Simulation summary

1. ZrRhSn in #190, DFT-r2SCAN optimised crystal structure: r²SCAN with spin–orbit coupling + Boltzmann transport with a constant mean free path (remark: the same calculation in r2SCAN missed its lab check; so anisotropic that a polycrystal's value can lie far from the mean) ordinary Hall coefficient R0 at 295 K in a weak field parallel to a (negative for electron-like carriers) -9.02 ×10⁻¹⁰ m³/C, low-field ordinary Hall coeff. (295 K, B ∥ c, n-type negative) -18.8 ×10⁻¹⁰ m³/C, direction-averaged ordinary low-field Hall coefficient RH at 295 K (negative for electrons) -12.3 ×10⁻¹⁰ m³/C
2. Mg_Ga-H complex near the a-HfO2/a-InGa3Zn2O8 interface, depth in a-InGa3Zn2O8 = 2.9 Å, relative to interface 1: DFT (r2SCAN) (remark: one site in one model; not checked against measurements) binding energy relative to interstitial H 4.9 Å into amorphous InGa3Zn2O8, bound positive, Fermi level at the amorphous InGa3Zn2O8 valence band edge 0.05 eV, H binding energy relative to interstitial H 4.9 Å into a-InGa3Zn2O8, positive if bound, EF at midgap of a-InGa3Zn2O8 0.50 eV, binding energy (positive if bound) relative to interstitial H 4.9 Å into the amorphous InGa3Zn2O8, Fermi level at the CBM of amorphous InGa3Zn2O8 0.50 eV
3. amorphous indium-zinc oxide (5:1 In:Zn), O atom (bonded to 4 In at 2.14 to 2.32 Å), defect-free, melt-quenched sample 1: HSE06 on r²SCAN geometries (remark: such values missed their lab check; a learned potential made the glass) NQCC C_Q for ¹⁷O -1.90 MHz
4. β-Si3N4 in #176, Hg_Si, total magnetic moment 1 μB for q = -1 and 0 μB for q = -2: hybrid DFT (HSE06) (remark: such energies were too low in their lab check) vertical luminescence energy for conduction-band electron capture, initial defect charge -1 3.66 eV, Franck-Condon photoionization energy for electron release from charge -2 4.76 eV, classical (Franck-Condon) emission energy for radiative hole capture at charge -2 1.01 eV, vertical optical ionization energy, hole to the valence band, initial charge state -1 2.11 eV
5. amorphous InGaZnO4 of low density (4.75 g/cm³), Zn atom (bonded to 3 O; to 4 O without the defect; 3.36 Å from the defect) at interstitial H (charge -1; as a hydroxyl; nearest metals Ga at 2.4 Å, Zn at 2.6 Å, In at 2.8 Å, Zn at 3.3 Å and Zn at 3.4 Å): HSE06 on r²SCAN geometries (remark: such values missed their lab check; a learned potential made the glass; metals trap two of the electrons, and in HSE06 such forms are almost never as stable as charge +1; includes a lasting rearrangement of the glass) ⁶⁷Zn NQCC (C_Q) 48.7 MHz
6. added Y atom in a-Ta4N5, seeded in the largest open-volume sites and relaxed, site-averaged: PBEsol on r²SCAN geometries (remark: the same calculation in r2SCAN missed its lab check; a learned potential made the glass; the glass settled further at some sites; single hops understate the barrier to diffusion) activation energy of the lowest-barrier elementary jump 2.16 eV, solution energy at the saddle point of the lowest-barrier hop, relative to bulk Y -0.13 eV
7. amorphous In-Ga-Zn oxide (In:Ga:Zn = 4:2:3), H atom (neighbours In at 2.00 Å (which has 4 O), In at 2.01 Å (5 O), In at 2.32 Å (4 O); nearest O at 2.64 and 2.70 Å) at interstitial H (charge -1; as H on metal; nearest metals In at 2.0 Å, In at 2.0 Å, In at 2.3 Å, Zn at 3.0 Å and Zn at 3.0 Å): HSE06 on r²SCAN geometries (remark: such values missed their lab check, which had only other elements; a learned potential made the glass; usually not the lowest form at this charge; includes a lasting rearrangement of the glass) electric quadrupole coupling constant C_Q of the ²H nucleus 0.040 MHz, asymmetry parameter η of the electric field gradient tensor 0.62
8. gaseous GaHEt2, name: diethylhydridogallium: r²SCAN-D4//ωB97X-D3(BJ) (remark: this method's mean absolute error is over its lab check's limit) ionization energy without geometry relaxation 8.71 eV
9. clean Ir(111), adsorbed product of the step Me* → CH2* + H* (earlier: Me is adsorbed alone), adsorbate coverage of 0.98 per nm²: r²SCAN on r²SCAN+rVV10 geometries (remark: the product may have lower forms) WF after adsorption 5.28 eV
10. gas-phase reaction Bi(OiPr)3 → BiH(OiPr)2 + Me2CO: ωB97M(2)//PBE0-D3(BJ) (remark: not checked against measurements) reaction enthalpy change, ΔH_rxn (298 K) 100.2 kJ/mol
11. Ru(0001) with Ge in a quarter of its top layer: DFT-PBEsol (remark: the added element's arrangement is assumed) surface d-band centre of Ru, referenced to the Fermi energy -1.43 eV
12. Ru-doped Mo(100) (one substitutional dopant, site 4.6 Å below the surface): BEEF-vdW on rescaled rev-vdW-DF2 geometries (remark: the same calculation in rev-vdW-DF2 missed its lab check on pure metals) substitutional energy of Ru at the Mo site (μ_Ru and μ_Mo from the pure solids) 0.38 eV
13. dipolar dissociation (DD) channel e⁻ + FeI(CO) → I⁻ + [Fe(CO)]⁺ + e⁻ (gas phase): B2GP-PLYP-D3(BJ)//ωB97X-D3(BJ) (remark: not checked against measurements) thermochemical threshold at 0 K 7.46 eV
14. bare cubic TaN(100), distorted, reaction Ru(dmpd)2 → C14H21Ru* + H* (by C-H scission, on the surface's metal atoms; Ru(dmpd)2 = bis(2,4-dimethylpentadienyl)ruthenium), simulation cell cross-section 1.54 nm²: RPBE//r²SCAN+rVV10 (remark: r2SCAN+rVV10 missed its lab check on barriers; includes a rearrangement of the surface; its electronic state is in doubt; other bonds change too; the adsorbed molecule has a nearly broken bond; the ideal slab's distortion is peculiar to this cell) ETS − EIS, with the adsorbed state as initial state (IS) 0.33 eV
15. methylated amorphous SiO2 (a model of SiOCH), with 2.8 Si-CH3 and 1.4 OH per nm², reaction O-H* + SiMe3(NMe2) → O-SiMe3* + HNMe2 (SiMe3(NMe2) = (dimethylamino)trimethylsilane), 1.45 nm² cell, gas at 10 Pa: transition-state theory on r²SCAN+rVV10 (remark: not checked against measurements; one patch of a glass that a learned potential made; the slab may have a lower form) EA (Arrhenius) for volatile product desorption at 250 °C 0.30 eV, log10(A_des / s⁻¹) for the gaseous product at 250 °C 15.7, log10 k_des (k_des in s⁻¹) for the gaseous product at 250 °C 12.8
16. bond scission in Al(C2H5)2F* to give Al(C2H5)F* and C2H5* on the RuAl(100) facet: non-spin-polarized r²SCAN+rVV10//rev-vdW-DF2 (remark: the same calculation in rev-vdW-DF2 missed its lab check; these minima needn't be the lowest) forward Eb with the local minimum just ahead of the TS on the path as initial state 1.160 eV, transition-state energy relative to the local minimum just after it on the reaction path 0.065 eV